Computed values

CsCl-type CsH, (110) surface plane, 16.3-Å-thick slab
functional: PBE+D3(BJ)
ionization potential (IP): 2.8 eV

ordered Hg₀.₅Zn₀.₅S (space group R3m), (112̄0) surface plane, 8.1-Å-thick slab
functional: HSE06@PBE
ionization potential (IP): 6.6 eV

CdHgZnTe₃ (space group Imm2), (100) surface plane, 4.5-Å-thick slab
functional: HSE06@PBE
ionization potential (IP): 5.5 eV

BiSbTe₃ (space group R3m), freestanding sheet, 3L
functional: r2SCAN+D4
remark: doubtful
ionization potential (IP): 4.9 eV

CaTe, (110)-oriented film, around 9 Å in thickness
functional: vdW-DF-cx
ionization potential (IP): 4.2 eV

SrBi2O4, sheet
functional: PBE
ionization potential (IP): 4.8 eV

scheelite-type AgReO₄, (001) surface plane, 8.5-Å-thick slab
functional: r2SCAN
ionization potential (IP): 7.4 eV

ordered MgS₀.₂₅Se₀.₇₅ (space group P6̄m2), (112̄0) surface plane, 11.1-Å-thick slab
functional: r2SCAN
ionization potential (IP): 5.6 eV

AgTlSe (space group Pnma), (010) surface plane, 9.2-Å-thick slab
functional: r2SCAN
ionization potential (IP): 5.0 eV

rock-salt ZnO (space group Fm-3m), (001) surface, 4.3 Å film
functional: PBEsol+D3
ionization potential (IP): 5.0 eV
observed: ZnO (P63mc): ionisation energy 8 eV (approximate)

cubic AlAs, (110) surface plane, 6.1-Å-thick slab
functional: HSE06@PBE
ionization potential (IP): 5.8 eV
observed: AlAs (F-43m): ionisation energy 6 eV

alpha-cristobalite SiO₂ (space group P4₁2₁2), (100) surface plane, 7.6-Å-thick slab
functional: LDA
ionization potential (IP): 8.1 eV
observed: SiO2 (amorphous): ionisation energy 9.4 eV

MgCd3Se2Te2 (space group P3m1), (11-20) surface, 9.0 Å film
functional: PBE
ionization potential (IP): 5.6 eV

ordered Mg₀.₅Hg₀.₅Br₂, freestanding sheet
functional: PBEsol
ionization potential (IP): 7.0 eV

HfSSe (space group P3m1), sheet, 4 layers
functional: PBE0@PBE
remark: doubtful
ionization potential (IP): 6.5 eV

tetragonal SiS₂ (space group I4̄2d), (110) surface plane, 9.5-Å-thick slab
functional: PBE
ionization potential (IP): 6.7 eV

Ga4AlP5, (100) film, about 9 Å thick ({310} on the underlying cubic axes)
functional: PBE
ionization potential (IP): 4.6 eV

PbSnSTe (space group R3m), (112̄0) surface plane, 8.8-Å-thick slab
functional: PBE
ionization potential (IP): 4.6 eV

Ca₂PbO₄ (space group Pbam), (010) surface plane, 14.6-Å-thick slab
functional: PBEsol
ionization potential (IP): 5.1 eV

ordered AlP₀.₂₅As₀.₇₅ (space group Cm), (010) surface plane, 7.9-Å-thick slab
functional: r2SCAN
ionization potential (IP): 5.9 eV

ordered Si₁.₅Ge₀.₅C (space group C2), (100) surface plane, 5.0-Å-thick slab
functional: HSE06@PBE
ionization potential (IP): 4.5 eV

rocksalt PbTe, (001) surface plane, 16.1-Å-thick slab
functional: PW91
ionization potential (IP): 4.4 eV
observed: PbTe (Fm-3m): ionisation energy 5 eV (photoemission threshold)

hexagonal CsMgCl3 (space group P63/mmc), (11-20) surface, 7.5 Å film
functional: PBEsol
ionization potential (IP): 6.6 eV

monoclinic Ag₂CO₃, (001) surface plane, 4.9-Å-thick slab
functional: PBEsol
ionization potential (IP): 5.8 eV